Computed values

Formula & Case & Functional & Displacement of Ru from the lattice site [Å] \\
\hline
beta-SiC & ruthenium at the carbon position (Ru_C), neutral & r2SCAN meta-GGA & 0.00 \\